Relaxed structures from a DFT study of these cases, among others:
- the reaction Sc(NMe2)* + F* + HNMe2(g) → Sc(NMe2)2* + HF(g) at a top Sc atom (originally bonded to 6 F) on ScF3(100) at its sixfold site
- the reaction Sc(NMe2)2* + F* → Sc vacancy + ScF(NMe2)2(g) at a top Sc atom (originally bonded to 6 F) on ScF3(100) at its sixfold site
- the reaction Sc* + 3 F* → Sc vacancy + ScF3(g) at a top Sc atom (originally bonded to 6 F) on ScF3(100) at its sixfold site
- the reaction Sc* + 3 F* + 2 HNMe2(g) → Sc vacancy + ScF(NMe2)2(g) + 2 HF(g) at a top Sc atom (originally bonded to 6 F) on ScF3(100) at its sixfold site
- the etch reaction ScF3(s) + 2 HNMe2(g) → ScF(NMe2)2(g) + 2 HF(g) of bulk ScF3 (Pm-3m)
- the reaction Sc(NMe2)* + F* + Ga(NMe2)3(g) → Sc(NMe2)2* + GaF(NMe2)2(g) at a top Sc atom (originally bonded to 6 F) on ScF3(100) at its sixfold site
- the reaction Sc* + 3 F* + 2 Ga(NMe2)3(g) → Sc vacancy + ScF(NMe2)2(g) + 2 GaF(NMe2)2(g) at a top Sc atom (originally bonded to 6 F) on ScF3(100) at its sixfold site
- a top Sc atom (originally bonded to 6 F) carrying 1 NMe2 (the surface has 1 F fewer) on ScF3(100) at its sixfold site

They can include metastable forms and reference structures, such as a clean host or a free molecule. Learned potentials proposed many of the starting structures, and made any amorphous part.

A slab (C4F88H12N2Sc30), relaxed in r2SCAN+rVV10 with the first 35 atoms held:
136
Lattice="12.7155 0 0 0 12.7155 0 0 0 32.5" pbc="T T F"
F 8.837 1.39 6.002
F 1.21 3.934 6.002
F 6.298 6.477 6
F 11.379 9.02 6.001
F 3.749 11.561 6.002
Sc 8.912 1.263 7.825
Sc 1.282 3.806 7.824
Sc 6.368 6.349 7.822
Sc 11.455 8.892 7.823
Sc 3.825 11.435 7.824
F 10.866 0.598 7.906
F 0.639 1.844 7.917
F 3.237 3.141 7.907
F 5.725 4.387 7.915
F 8.323 5.684 7.906
F 10.812 6.931 7.918
F 0.694 8.227 7.903
F 3.183 9.474 7.919
F 5.78 10.771 7.904
F 8.268 12.017 7.918
F 4.487 0.663 8.087
F 6.963 1.904 8.101
F 9.573 3.205 8.089
F 12.049 4.447 8.099
F 1.943 5.748 8.091
F 4.419 6.989 8.096
F 7.029 8.292 8.088
F 9.506 9.533 8.1
F 12.117 10.835 8.087
F 1.877 12.076 8.102
Sc 0.005 0.001 8.293
Sc 5.091 2.544 8.293
Sc 10.177 5.087 8.293
Sc 2.548 7.63 8.292
Sc 7.634 10.173 8.293
F 8.985 1.165 9.988
F 1.354 3.663 9.97
F 6.431 6.252 9.972
F 11.52 8.814 9.967
F 3.925 11.319 9.988
F 12.631 0.138 10.21
F 4.963 2.676 10.202
F 10.102 5.207 10.205
F 2.481 7.786 10.204
F 7.525 10.293 10.212
F 1.905 12.109 11.819
F 7.003 1.936 11.884
Sc 1.303 3.802 11.917
F 1.958 5.712 11.939
Sc 6.377 6.352 11.925
Sc 11.442 8.899 11.915
Sc 3.8 11.445 11.945
Sc 8.919 1.263 11.972
F 9.601 3.175 12.041
F 12.114 4.474 11.989
F 4.466 7.023 12.021
F 7.024 8.258 12.01
F 9.532 9.556 12.008
F 4.49 0.628 12.061
F 10.799 7.006 12.132
F 12.107 10.802 12.072
F 10.829 0.599 12.164
F 3.187 3.14 12.234
F 5.705 4.469 12.156
F 8.27 5.694 12.204
F 0.621 8.239 12.195
F 3.156 9.543 12.224
F 8.256 12.072 12.187
F 0.628 1.922 12.256
Sc 5.124 2.536 12.251
Sc 10.198 5.079 12.258
Sc 2.547 7.621 12.253
Sc 7.617 10.174 12.273
F 5.689 10.787 12.268
Sc 0.028 12.71 12.27
F 8.693 1.408 13.976
F 1.267 4.01 13.981
F 6.325 6.451 14.004
F 11.339 8.958 13.986
F 3.52 11.628 14
F 5.313 2.515 14.207
F 10.323 5.084 14.214
F 2.55 7.432 14.207
F 7.619 10.022 14.235
F 0.527 12.466 14.195
F 10.942 0.56 14.903
Sc 9.244 1.145 15.902
Sc 1.394 3.822 15.877
Sc 6.405 6.353 15.917
Sc 11.394 8.888 15.891
F 3.116 9.581 15.931
Sc 3.676 11.505 15.932
F 4.501 0.601 16.05
F 8.418 12.029 16.027
Sc 12.522 0.066 16.125
F 0.616 1.956 16.074
F 9.758 3.079 16.081
F 3.25 3.155 16.061
F 8.291 5.724 16.111
F 0.575 8.288 16.121
F 5.843 4.473 16.233
F 4.523 6.963 16.235
F 10.862 7.018 16.222
F 5.569 10.816 16.219
F 11.978 10.803 16.188
F 7.287 1.819 16.342
Sc 5.339 2.466 16.318
F 12.251 4.458 16.277
Sc 10.247 5.04 16.336
F 1.981 5.655 16.343
Sc 2.566 7.634 16.316
F 6.982 8.203 16.334
F 9.539 9.46 16.279
Sc 7.555 10.198 16.355
N 1.87 12.119 17.075
H 2.593 1.386 17.391
H 1.22 10.12 17.435
N 10.861 0.621 17.49
H 11.587 2.598 17.786
H 10.131 11.361 17.786
C 2.279 0.52 17.963
C 1.544 10.994 17.986
F 5.042 2.434 18.134
F 2.538 7.879 18.139
F 10.159 4.999 18.173
F 7.608 10.349 18.186
C 11.169 1.773 18.359
C 10.369 12.252 18.361
H 3.115 0.238 18.618
H 1.459 0.817 18.633
H 2.404 10.699 18.603
H 0.75 11.274 18.694
H 10.274 2.153 18.868
H 9.458 12.545 18.899
H 11.884 1.497 19.147
H 11.111 11.985 19.127

A slab (C4F88H12N2Sc30), relaxed in r2SCAN+rVV10 with the first 35 atoms held:
136
Lattice="12.7155 0 0 0 12.7155 0 0 0 32.5" pbc="T T F"
F 8.837 1.39 6.002
F 1.21 3.934 6.002
F 6.298 6.477 6
F 11.379 9.02 6.001
F 3.749 11.561 6.002
Sc 8.912 1.263 7.825
Sc 1.282 3.806 7.824
Sc 6.368 6.349 7.822
Sc 11.455 8.892 7.823
Sc 3.825 11.435 7.824
F 10.866 0.598 7.906
F 0.639 1.844 7.917
F 3.237 3.141 7.907
F 5.725 4.387 7.915
F 8.323 5.684 7.906
F 10.812 6.931 7.918
F 0.694 8.227 7.903
F 3.183 9.474 7.919
F 5.78 10.771 7.904
F 8.268 12.017 7.918
F 4.487 0.663 8.087
F 6.963 1.904 8.101
F 9.573 3.205 8.089
F 12.049 4.447 8.099
F 1.943 5.748 8.091
F 4.419 6.989 8.096
F 7.029 8.292 8.088
F 9.506 9.533 8.1
F 12.117 10.835 8.087
F 1.877 12.076 8.102
Sc 0.005 0.001 8.293
Sc 5.091 2.544 8.293
Sc 10.177 5.087 8.293
Sc 2.548 7.63 8.292
Sc 7.634 10.173 8.293
F 9.018 1.13 9.974
F 1.355 3.653 9.963
F 6.441 6.258 9.969
F 11.503 8.786 9.973
F 3.917 11.325 9.992
F 12.593 0.156 10.212
F 4.958 2.67 10.199
F 10.11 5.23 10.206
F 2.489 7.793 10.2
F 7.546 10.304 10.216
Sc 8.921 1.259 11.929
F 6.998 1.896 11.866
Sc 1.3 3.798 11.909
F 1.938 5.713 11.9
Sc 6.381 6.349 11.922
Sc 11.447 8.895 11.925
F 1.895 12.082 11.851
F 9.573 3.173 11.987
F 12.1 4.446 11.975
F 4.464 6.991 12.016
F 7.003 8.266 12.014
F 9.526 9.527 12.03
F 12.077 10.81 12.013
Sc 3.8 11.437 11.956
F 4.471 0.631 12.071
F 5.742 4.454 12.128
F 0.648 1.912 12.242
Sc 5.121 2.534 12.246
F 3.193 3.161 12.235
F 8.283 5.711 12.201
F 10.824 6.992 12.203
Sc 2.55 7.609 12.247
F 0.633 8.255 12.185
F 3.186 9.523 12.221
F 8.284 12.073 12.218
F 10.817 0.629 12.301
Sc 10.199 5.072 12.263
Sc 7.62 10.17 12.285
F 5.705 10.81 12.262
Sc 0.023 12.703 12.286
F 8.664 1.485 13.954
F 1.238 4.043 13.962
F 6.341 6.435 13.998
F 11.397 9.021 13.993
F 3.534 11.594 14.001
F 5.312 2.563 14.192
F 10.281 4.959 14.222
F 2.543 7.372 14.191
F 7.615 10.027 14.247
F 0.353 12.484 14.214
F 10.801 0.502 15.481
Sc 8.991 1.213 15.842
Sc 1.348 3.816 15.859
Sc 6.407 6.34 15.914
Sc 11.428 8.89 15.902
F 3.173 9.526 15.857
Sc 3.748 11.455 15.941
F 4.514 0.598 15.955
F 0.803 1.905 16.007
F 3.234 3.205 16.04
F 8.267 12.08 16.041
F 8.284 5.689 16.114
F 0.595 8.246 16.118
F 4.53 6.944 16.201
F 10.856 7.001 16.156
F 9.568 9.488 16.243
Sc 12.71 0.018 16.333
F 7.145 1.88 16.315
Sc 5.194 2.505 16.313
F 9.679 3.041 16.251
F 12.202 4.381 16.272
F 5.813 4.481 16.255
F 1.942 5.645 16.347
Sc 2.577 7.608 16.3
F 12.05 10.741 16.33
F 5.615 10.776 16.305
Sc 10.235 5.026 16.359
F 7.004 8.181 16.356
Sc 7.593 10.168 16.387
N 2.045 12.023 17.142
H 2.669 1.312 17.525
H 1.345 10.036 17.462
H 10.281 11.978 17.804
C 2.575 0.362 18.04
N 11.861 0.641 18.049
C 1.785 10.855 18.018
H 9.751 0.961 18.096
F 4.969 2.427 18.138
F 2.6 7.829 18.126
F 10.188 5.075 18.193
F 7.734 10.335 18.21
C 10.533 0.182 18.337
H 3.569 0.11 18.442
H 2.703 10.479 18.495
H 0.441 2.213 18.569
H 11.436 2.641 18.626
C 12.162 1.834 18.814
H 1.101 11.134 18.829
H 1.918 0.488 18.906
H 10.36 12.711 19.406
H 12.151 1.64 19.896

A slab (C4F88H12N2Sc30), relaxed in r2SCAN+rVV10 with the first 35 atoms held:
136
Lattice="12.7155 0 0 0 12.7155 0 0 0 32.5" pbc="T T F"
F 8.837 1.39 6.002
F 1.21 3.934 6.002
F 6.298 6.477 6
F 11.379 9.02 6.001
F 3.749 11.561 6.002
Sc 8.912 1.263 7.825
Sc 1.282 3.806 7.824
Sc 6.368 6.349 7.822
Sc 11.455 8.892 7.823
Sc 3.825 11.435 7.824
F 10.866 0.598 7.906
F 0.639 1.844 7.917
F 3.237 3.141 7.907
F 5.725 4.387 7.915
F 8.323 5.684 7.906
F 10.812 6.931 7.918
F 0.694 8.227 7.903
F 3.183 9.474 7.919
F 5.78 10.771 7.904
F 8.268 12.017 7.918
F 4.487 0.663 8.087
F 6.963 1.904 8.101
F 9.573 3.205 8.089
F 12.049 4.447 8.099
F 1.943 5.748 8.091
F 4.419 6.989 8.096
F 7.029 8.292 8.088
F 9.506 9.533 8.1
F 12.117 10.835 8.087
F 1.877 12.076 8.102
Sc 0.005 0.001 8.293
Sc 5.091 2.544 8.293
Sc 10.177 5.087 8.293
Sc 2.548 7.63 8.292
Sc 7.634 10.173 8.293
F 8.881 1.199 9.987
F 1.327 3.679 9.971
F 6.411 6.25 9.973
F 11.493 8.834 9.97
F 3.821 11.365 9.991
F 0.034 0.087 10.217
F 5.069 2.655 10.215
F 10.098 5.176 10.207
F 2.484 7.755 10.205
F 7.654 10.282 10.203
F 10.845 0.707 11.907
Sc 1.281 3.81 11.918
Sc 6.355 6.356 11.927
Sc 11.432 8.904 11.921
F 4.381 0.68 12.041
Sc 8.92 1.258 11.952
F 12.058 4.383 12.028
F 1.846 5.743 11.971
F 4.42 6.94 12.043
F 6.946 8.28 11.995
F 5.746 10.861 12
Sc 3.808 11.446 11.977
F 6.991 1.846 12.141
F 9.473 3.205 12.091
F 10.861 6.98 12.105
F 9.506 9.489 12.084
F 12.027 10.831 12.099
F 1.864 12.031 12.107
F 3.203 3.246 12.178
F 5.782 4.44 12.17
F 8.276 5.778 12.188
F 0.632 8.318 12.163
F 3.21 9.516 12.192
F 8.326 12.059 12.219
Sc 12.697 0.013 12.285
F 0.708 1.896 12.25
Sc 5.098 2.541 12.279
Sc 10.172 5.089 12.261
Sc 2.529 7.631 12.262
Sc 7.604 10.175 12.26
F 9.163 1.238 14.019
F 1.266 3.971 13.988
F 6.308 6.466 14.006
F 11.368 8.909 13.994
F 4.035 11.455 13.983
F 12.153 0.139 14.212
F 5.17 2.549 14.243
F 10.251 5.138 14.22
F 2.485 7.487 14.22
F 7.453 10.058 14.218
F 1.768 12.178 14.91
Sc 1.313 3.855 15.892
Sc 6.312 6.39 15.922
Sc 11.321 8.918 15.9
Sc 3.466 11.582 15.91
Sc 9.028 1.217 15.959
F 9.576 3.139 16.038
F 2.943 9.642 16.011
F 8.232 12.1 15.957
F 4.309 0.678 16.13
F 0.726 1.928 16.129
Sc 0.187 12.659 16.141
F 3.178 3.249 16.175
F 12.143 4.434 16.214
F 5.749 4.513 16.237
F 8.2 5.764 16.162
F 4.435 7.001 16.204
F 0.472 8.248 16.202
F 9.466 9.56 16.153
F 12.112 10.763 16.173
F 7.141 1.872 16.313
Sc 10.15 5.087 16.335
F 1.866 5.696 16.326
F 10.741 7.062 16.274
Sc 2.473 7.68 16.34
F 6.887 8.244 16.344
Sc 7.379 10.253 16.327
F 5.424 10.875 16.309
Sc 5.16 2.524 16.365
N 10.843 0.615 17.092
H 10.083 11.362 17.408
H 11.527 2.602 17.455
N 1.855 12.111 17.499
H 2.535 1.391 17.786
H 1.182 10.117 17.804
C 11.207 1.726 18.006
C 10.406 12.224 17.979
F 7.642 10.411 18.142
F 5.045 2.507 18.2
F 10.135 4.935 18.169
F 2.512 7.814 18.174
C 2.328 0.494 18.364
C 1.574 10.956 18.373
H 10.367 2.024 18.647
H 9.57 12.524 18.626
H 12.015 1.427 18.69
H 11.214 11.914 18.658
H 3.253 0.227 18.89
H 2.477 10.605 18.888
H 1.588 0.74 19.139
H 0.848 11.216 19.157

A slab (C4F88H12N2Sc30), relaxed in r2SCAN+rVV10 with the first 35 atoms held:
136
Lattice="12.7155 0 0 0 12.7155 0 0 0 32.5" pbc="T T F"
F 8.837 1.39 6.002
F 1.21 3.934 6.002
F 6.298 6.477 6
F 11.379 9.02 6.001
F 3.749 11.561 6.002
Sc 8.912 1.263 7.825
Sc 1.282 3.806 7.824
Sc 6.368 6.349 7.822
Sc 11.455 8.892 7.823
Sc 3.825 11.435 7.824
F 10.866 0.598 7.906
F 0.639 1.844 7.917
F 3.237 3.141 7.907
F 5.725 4.387 7.915
F 8.323 5.684 7.906
F 10.812 6.931 7.918
F 0.694 8.227 7.903
F 3.183 9.474 7.919
F 5.78 10.771 7.904
F 8.268 12.017 7.918
F 4.487 0.663 8.087
F 6.963 1.904 8.101
F 9.573 3.205 8.089
F 12.049 4.447 8.099
F 1.943 5.748 8.091
F 4.419 6.989 8.096
F 7.029 8.292 8.088
F 9.506 9.533 8.1
F 12.117 10.835 8.087
F 1.877 12.076 8.102
Sc 0.005 0.001 8.293
Sc 5.091 2.544 8.293
Sc 10.177 5.087 8.293
Sc 2.548 7.63 8.292
Sc 7.634 10.173 8.293
F 9.001 1.151 9.976
F 1.342 3.662 9.964
F 6.428 6.221 9.968
F 11.514 8.774 9.983
F 3.93 11.332 10.005
F 12.619 0.131 10.215
F 4.989 2.68 10.202
F 10.115 5.268 10.204
F 2.471 7.789 10.202
F 7.506 10.336 10.2
F 6.953 8.296 11.848
Sc 8.923 1.264 11.947
F 6.981 1.855 11.937
F 9.529 3.198 11.901
Sc 1.287 3.795 11.912
F 1.89 5.726 11.923
Sc 6.379 6.367 11.919
Sc 11.445 8.882 11.936
F 1.891 12.039 11.9
F 12.077 4.41 11.987
F 4.446 6.954 12.01
F 9.514 9.493 11.989
F 12.05 10.802 12.032
Sc 3.81 11.44 11.97
F 4.433 0.649 12.08
F 8.339 12.043 12.113
F 0.682 1.89 12.237
Sc 5.115 2.548 12.246
F 3.196 3.202 12.203
F 5.779 4.461 12.164
F 8.287 5.765 12.211
F 10.857 6.971 12.23
Sc 2.549 7.61 12.247
F 0.641 8.287 12.227
F 3.23 9.511 12.209
Sc 7.624 10.169 12.228
F 10.835 0.651 12.271
Sc 10.182 5.062 12.257
F 5.731 10.855 12.325
Sc 0.019 12.692 12.295
F 8.816 1.556 13.957
F 1.222 4.013 13.967
F 6.361 6.593 14.005
F 11.315 9.002 14.017
F 3.553 11.564 14.024
F 5.235 2.61 14.193
F 10.211 4.88 14.218
F 2.581 7.397 14.196
F 7.597 9.608 14.153
F 0.249 12.472 14.237
F 7.955 11.991 14.796
F 10.655 0.245 15.737
Sc 8.793 0.908 15.827
F 0.769 1.848 15.945
Sc 1.282 3.776 15.865
Sc 6.428 6.484 15.924
Sc 11.385 8.799 15.92
F 3.23 9.522 15.922
F 4.466 0.641 15.953
Sc 7.667 10.397 16.011
Sc 3.77 11.474 15.963
F 3.177 3.213 16.084
F 8.255 5.725 16.123
F 0.567 8.202 16.07
F 7.019 1.744 16.249
F 5.811 4.579 16.188
F 10.784 6.926 16.175
Sc 5.157 2.582 16.295
F 9.531 2.833 16.269
F 12.117 4.297 16.256
Sc 10.121 4.827 16.339
F 1.887 5.631 16.304
F 4.538 7.004 16.255
Sc 2.556 7.594 16.298
F 9.522 9.557 16.268
F 5.711 10.849 16.334
F 7.024 8.363 16.433
F 12.052 10.633 16.406
Sc 12.676 12.675 16.384
N 2.063 11.982 17.147
F 8.313 11.964 17.136
H 2.665 1.278 17.527
H 1.361 10 17.479
C 2.607 0.32 18.035
C 1.805 10.821 18.029
F 4.983 2.517 18.129
F 2.517 7.779 18.13
N 12.128 0.696 18.153
F 10.089 4.955 18.17
H 10.679 11.881 18.245
H 3.622 0.082 18.397
H 0.637 2.387 18.399
H 2.723 10.446 18.507
C 10.944 0.105 18.739
H 10.066 0.774 18.666
H 11.623 2.685 18.696
C 12.434 1.949 18.804
H 1.123 11.111 18.838
H 1.977 0.425 18.922
H 11.079 12.607 19.809
H 12.604 1.816 19.883
